DFT results

* CaB2N2H10 (space group C2): r²SCAN+rVV10 mean phonon frequency (Ca) 176 cm-1, mean phonon frequency (B) 654 cm-1, mean phonon frequency (N) 557 cm-1, mean phonon frequency (H) 1496 cm-1
* MgMnSe2 (space group No. 160): r²SCAN+rVV10 mean phonon frequency (Mg) 254 cm-1, mean phonon frequency (Mn) 161 cm-1, mean phonon frequency (Se) 137 cm-1
* Fe6Si2B (space group No. 189): DFT-r2SCAN mean phonon frequency (Fe) 222 cm-1, mean phonon frequency (Si) 337 cm-1, mean phonon frequency (B) 488 cm-1
* LaNi2Al5 (space group No. 71): DFT-r2SCAN mean phonon frequency (La) 100 cm-1, mean phonon frequency (Ni) 195 cm-1, mean phonon frequency (Al) 266 cm-1
* VSiO3 (space group No. 15): r²SCAN+U mean phonon frequency (V) 255 cm-1, mean phonon frequency (Si) 583 cm-1, mean phonon frequency (O) 524 cm-1
* Sr2Cu3O4Br2 (space group No. 139): DFT-r2SCAN mean phonon frequency (Sr) 125 cm-1, mean phonon frequency (Cu) 215 cm-1, mean phonon frequency (O) 384 cm-1, mean phonon frequency (Br) 93 cm-1
* Sr3YCoO6 (space group No. 167): r²SCAN+U mean phonon frequency (Sr) 150 cm-1, mean phonon frequency (Y) 217 cm-1, mean phonon frequency (Co) 312 cm-1, mean phonon frequency (O) 394 cm-1
* YWN3 (space group No. 6): DFT-r2SCAN mean phonon frequency (Y) 192 cm-1, mean phonon frequency (W) 187 cm-1, mean phonon frequency (N) 533 cm-1
* AgCu2PS4 (space group Pmn21): DFT-r2SCAN mean phonon frequency (Ag) 71 cm-1, mean phonon frequency (Cu) 114 cm-1, mean phonon frequency (P) 373 cm-1, mean phonon frequency (S) 268 cm-1
* C6H8CdN10O2 (space group No. 43): r²SCAN+rVV10 mean phonon frequency (Cd) 121 cm-1, mean phonon frequency (C) 889 cm-1, mean phonon frequency (O) 490 cm-1, mean phonon frequency (N) 725 cm-1, mean phonon frequency (H) 1641 cm-1
* La(BF4)3 (space group No. 176): DFT-r2SCAN mean phonon frequency (La) 138 cm-1, mean phonon frequency (B) 895 cm-1, mean phonon frequency (F) 349 cm-1
* Na14Mn2O9 (space group No. 147): r²SCAN+U mean phonon frequency (Na) 212 cm-1, mean phonon frequency (Mn) 201 cm-1, mean phonon frequency (O) 326 cm-1
* NaInTe2 (space group No. 140): r²SCAN+rVV10 mean phonon frequency (Na) 86 cm-1, mean phonon frequency (In) 115 cm-1, mean phonon frequency (Te) 91 cm-1
* CaBe2P2 (space group P-3m1): DFT-r2SCAN mean phonon frequency (Ca) 200 cm-1, mean phonon frequency (Be) 419 cm-1, mean phonon frequency (P) 285 cm-1
* alpha-Sm2S3 (space group Pnma): DFT-r2SCAN mean phonon frequency (Sm) 110 cm-1, mean phonon frequency (S) 231 cm-1
* Ni2Zn3Si (space group Fd-3m): DFT-r2SCAN mean phonon frequency (Ni) 205 cm-1, mean phonon frequency (Zn) 136 cm-1, mean phonon frequency (Si) 312 cm-1
* LaYS3 (space group No. 11): DFT-r2SCAN mean phonon frequency (La) 110 cm-1, mean phonon frequency (Y) 146 cm-1, mean phonon frequency (S) 220 cm-1
* Li2PtH6 (space group No. 225): DFT-r2SCAN mean phonon frequency (Li) 220 cm-1, mean phonon frequency (Pt) 104 cm-1, mean phonon frequency (H) 1138 cm-1
* CdSnSbAs (space group No. 24): r²SCAN+rVV10 mean phonon frequency (Cd) 96 cm-1, mean phonon frequency (Sn) 128 cm-1, mean phonon frequency (Sb) 122 cm-1, mean phonon frequency (As) 160 cm-1
* Mg2VO3 (space group No. 71): r²SCAN+U mean phonon frequency (Mg) 340 cm-1, mean phonon frequency (V) 279 cm-1, mean phonon frequency (O) 444 cm-1
* NH4Al(CO3)(OH)2 (space group No. 62): r²SCAN+rVV10 mean phonon frequency (N) 636 cm-1, mean phonon frequency (H) 1727 cm-1, mean phonon frequency (Al) 427 cm-1, mean phonon frequency (C) 1017 cm-1, mean phonon frequency (O) 513 cm-1
* double perovskite Ba2NiMoO6 (space group No. 225): r²SCAN+U mean phonon frequency (Ba) 113 cm-1, mean phonon frequency (Ni) 199 cm-1, mean phonon frequency (Mo) 275 cm-1, mean phonon frequency (O) 404 cm-1
* α-SrGe(PO4)2: DFT-r2SCAN mean phonon frequency (Sr) 121 cm-1, mean phonon frequency (Ge) 288 cm-1, mean phonon frequency (P) 656 cm-1, mean phonon frequency (O) 534 cm-1
* D0a TaNi3: DFT-r2SCAN mean phonon frequency (Ta) 133 cm-1, mean phonon frequency (Ni) 206 cm-1